According to HSE06 on r2SCAN geometries, amorphous La2O3 with one added Y atom (charge state +3, EF at midgap, averaged over the lowest-energy site of each cell) (remark: not checked against measurements; a learned potential made the glass; the glass settled further in some cells) has a solution energy (against a free Y atom) of -11.32 eV.

At the r2SCAN+rVV10 level, a (100) TiO2/HfO2 SL (anatase) (alternating 3 and 1 cation layers, stress-free, space group P21/m) (remark: not checked against measurements) shows a share of O in the valence band edge of 0.97 and a share of Ti in the conduction band edge of 0.97.

According to HSE06 (partly with r2SCAN force constants) + T-matrix and Boltzmann transport, a N_O center in alpha-Ga2O3 [R-3c] (N relaxed into a vacancy–N_i-like complex with q = +5, phonon–electron scattering omitted, directional avg.) (remark: the same calculation in r2SCAN missed its lab check on dopants that give free carriers; the defect's scattering is probably a little low) has a threshold defect concentration (lowering the lattice thermal conductivity at 300 K by 10%) of 1.4e+19 cm⁻³ and a threshold defect concentration (lowering the lattice thermal conductivity at 300 K by 50%) of 2.4e+20 cm⁻³.

According to r2SCAN+rVV10, the band of the bend of GeH bonded to three Si (2 modes per cell) at the reacting site after the step O-H* + HfCl4 → O-HfCl3* + HCl on Si0.5Ge0.5(100), with OH on each dimer's Si and H on its Ge, on alternate sides of the row (1.2 nm² cell) (remark: one random arrangement of the alloy; the product may have lower forms) has a harmonic wavenumber (intensity-weighted mean) of 561 cm-1 and a harmonic wavenumber with D in place of H of 400 cm-1.

According to rev-vdW-DF2, an ordered monolayer of the sulfonic acid C12H26O3S (R-SO3H → RSO3* + ½ H2, R = dodecyl) on bare (100)-oriented copper surface (remark: not checked against measurements; a small difference, which magnifies errors) has a reaction energy per added molecule (on going from 4.51 to 5.26 per nm², negative if favourable) of -1.5 eV.

According to rev-vdW-DF2, an ordered monolayer of the phosphonic acid C11H25O3P (R-PO(OH)2 → RPO3H* + H*, R = undecyl, H* on a surface anion) on bare rutile TiO2(110) (1-molecule cell, 2.61 molecules/nm²) (remark: not checked against measurements; sensitive to the slab's thickness) has a reaction energy per molecule (from the uncoated surface and the gas, negative if favourable) of -3.38 eV and a reaction energy per area (from the uncoated surface and the gas, negative if favourable) of -8.8 eV/nm².

According to optB88-vdW//rev-vdW-DF2, the reaction cyclo[CH2CH2CH2CHCH]* → cyclo[CH2CH2CHCHCH]* + H* on Al/Cu-terminated η2-CuAl(001) (axes b < c < a) (remark: not checked against measurements) has a reaction energy (each species adsorbed separately) of 0.19 eV.

According to DLPNO-CCSD(T)/CBS//B3LYP-D4 plus ωB97M-V/SMD solvation with no outer waters, [Ge(H2O)4]²⁺ + H3SiO4⁻ = [Ge(H3SiO4)(H2O)3]⁺ + H2O (aqueous) (ligand, in any protonation state: silicate) (remark: the same calculation in ωB97M-V/SMD missed its lab check; the method's mean absolute error on like measurements is 9.5 log units) has a log10 of the binding constant at 25 °C of 24.4.